Computed values

cleavage of the Si-N bond in SiF3-NHSiH3 (Si3N4 cluster model) by aqueous F⁻ in the presence of NH4⁺, 3 further explicit waters, etchant at 1 mol/L, its parts already together, associative path by ωB97M-V/C-PCM//B3LYP-D4 (remark: this method missed its lab check; ωB97M-V's Si-N barriers are far below those from measured etch rates) -> Gibbs energy barrier at 25 °C (largest rise from the reactants or any minimum reached first) 35.6 kJ/mol, log10 of the Eyring rate per bond in s⁻¹ (25 °C, 1 mol/L of preassociated etchant) 6.6
the reaction SiBr2Cl2* → SiBr2Cl* + Cl* on Si-terminated TaSi2(10-12) by rev-vdW-DF2 (remark: not checked against measurements) -> reaction energy (each species adsorbed separately) -1.22 eV
SiHI2 on the Co/Si-terminated (100) surface of CoSi by rev-vdW-DF2 -> net Bader charge on the adsorbate -0.06 e, work function change on adsorption (one adsorbate per 1.17 nm²) -0.15 eV, highest harmonic wavenumber of the adsorbate 1586 cm-1
gaseous AlCp, name: (cyclopentadienyl)aluminium by B2GP-PLYP-D3(BJ)//ωB97X-D3(BJ) (remark: not checked against measurements) -> vertical ionization energy 7.92 eV, adiabatic ionization energy 7.56 eV
3C-CSi, point defect Cl(C), with the pure elements as reservoirs by r²SCAN with HSE06 band edges (remark: not converged with the cell's size; an unsure finite-size correction; not checked against measurements) -> formation energy with Fermi level in mid gap 3.24 eV, most stable charge with Fermi level in mid gap 3 e
gas-phase dissociative electron attachment e⁻ + Zn(vinyl)2 → Zn(vinyl) + C2H3⁻ by PBE0-D3(BJ)//ωB97X-D3(BJ) (remark: not checked against measurements) -> thermochemical threshold energy at 0 K 2.86 eV
gas-phase reaction SiI → Si + I by ωB97M(2)//PBE0-D3(BJ) -> bond dissociation enthalpy at 298 K 294.2 kJ/mol
SiH3Cl adsorbed on the clean TiN(100) surface, coverage 0.86 per nm², intact by r²SCAN+rVV10 (remark: the program warned about an electronic state; at best metastable, as a reacted form is lower in r2SCAN+rVV10) -> shortest bond from adsorbate Si to surface N 1.98 Å, shortest bond from adsorbate H to surface Ti 1.96 Å, largest change in Si-Cl bond length on adsorption 0.118 Å, largest change in Si-H bond length on adsorption 0.059 Å
aqueous conversion of [Cu(C3H2O4)2(H2O)]³⁻ (T-shaped, singlet, ligand bound by 2 carboxyl O) to [Cu(C3H2O4)2]³⁻ (tetrahedral, singlet, ligand bound by 4 carboxyl O), balanced by liquid water; ligand, in any protonation state: malonate by LC-ωPBE-D3(BJ)/SMD//B3LYP-D4 with no outer waters (remark: not checked against measurements) -> standard Gibbs energy change at 25 °C -6.9 kJ/mol
an isolated pair of neutral Cu and Se atoms, lowest electronic state found, relative to the separate atoms by scalar-relativistic Hartree-Fock (remark: not checked against measurements) -> interaction energy (2 Å apart) -0.447 eV
one In atom filling a single Sc vacancy 4.9 Å beneath the Al/Sc-terminated (111) facet of Al3Sc by rev-vdW-DF2 -> height of In above the clean surface's top atoms -4.79 Å, displacement of In from the lattice site 0.13 Å, distance from In to the nearest Al 2.90 Å, Bader charge of In -0.39 e, largest displacement of a host atom 0.11 Å
rutile O2Sn, (Sb(Sn) + In(Sn)) complex, charge 0, atom: Sb with 6 O at 1.96 to 2.01 Å, part of the defect by r²SCAN ΔSCF (remark: such values missed their lab check, which had only other elements) -> core-level Sb 3d binding-energy shift (relative to Sb on Sn's site at charge +1) -0.50 eV, initial-state part of the Sb 3d shift (relative to Sb on Sn's site at charge +1) -0.52 eV, final-state (screening) part of the Sb 3d shift (relative to Sb on Sn's site at charge +1) 0.02 eV